{"formula": "V_O + 2F defect close to the interface of Al2O3 on In0.5Ga0.5As(001) with cation termination", "case": "0.1 Å beneath interface 1 in In0.5Ga0.5As, upper cation-terminated (001) In0.5Ga0.5As–Al2O3 interface", "xc": "DFT-r2SCAN", "remark": "one site in one model; one charge is only metastable; a nearby site is lower; a lower state of another sort isn't counted; the same calculation in HSE06 missed its lab check", "transition level above valence band of In0.5Ga0.5As (0/-2) [eV]": 0.79}